Simulation summary

inverse perovskite Ba<sub>3</sub>OPb (Pm-3m); PBEsol; rise of pressure for each kelvin at fixed volume and 300 K by PBEsol 1.98 MPa/K; adiabatic warming under pressure at 300 K by PBEsol 11.9 K/GPa
PtSiZr (F-43m); PBEsol; rise of pressure for each kelvin at fixed volume and 300 K by PBEsol 3.21 MPa/K; absolute value of the change of pressure for each kelvin at fixed volume and 300 K by PBEsol 3.21 MPa/K
CN<sub>2</sub>TaZr<sub>2</sub> (R3m); PBEsol; rise of pressure for each kelvin at fixed volume and 300 K by PBEsol 4.40 MPa/K; absolute value of the mean linear thermal expansion at 300 K by PBEsol 5.4 10⁻⁶/K
CaDyH<sub>6</sub>Re (F-43m); PBEsol; rise of pressure for each kelvin at fixed volume and 300 K by PBEsol 3.65 MPa/K
Ag<sub>2</sub>Si<sub>2</sub>Yb (I4/mmm); PBEsol; rise of pressure for each kelvin at fixed volume and 300 K by PBEsol 4.01 MPa/K
xenotime O<sub>4</sub>PTb; PBEsol; rise of pressure for each kelvin at fixed volume and 300 K by PBEsol 1.83 MPa/K; spread of the thermal expansion among the three axes at 300 K by PBEsol 1.7 10⁻⁶/K
H<sub>5</sub>Y<sub>4</sub> (P-42m); PBEsol; rise of pressure for each kelvin at fixed volume and 300 K by PBEsol 1.33 MPa/K; absolute value of the mean linear thermal expansion at 300 K by PBEsol 6.9 10⁻⁶/K
KSe<sub>6</sub>Th<sub>2</sub> (Immm); PBEsol; rise of pressure for each kelvin at fixed volume and 300 K by PBEsol 1.75 MPa/K; adiabatic warming under pressure at 300 K by PBEsol 10.5 K/GPa
ω-Zr (P6/mmm); PBEsol; rise of pressure for each kelvin at fixed volume and 300 K by PBEsol 2.18 MPa/K; absolute value of the mean linear thermal expansion at 300 K by PBEsol 7.2 10⁻⁶/K
CoSbTa (F-43m); PBEsol; rise of pressure for each kelvin at fixed volume and 300 K by PBEsol 5.07 MPa/K; absolute value of the mean linear thermal expansion at 300 K by PBEsol 9.4 10⁻⁶/K
Y<sub>3</sub>ZrC<sub>2</sub>H<sub>4</sub> (P-3m1); PBEsol; rise of pressure for each kelvin at fixed volume and 300 K by PBEsol 3.36 MPa/K; absolute value of the mean linear thermal expansion at 300 K by PBEsol 10.2 10⁻⁶/K
AlB2-type B<sub>2</sub>Sc (P6/mmm); PBEsol; rise of pressure for each kelvin at fixed volume and 300 K by PBEsol 3.41 MPa/K; absolute value of the mean linear thermal expansion at 300 K by PBEsol 5.9 10⁻⁶/K